crystal, space group, theory, calculated band-gap energy [eV]
Na2PdAuPb2, F222, PBE, 0.0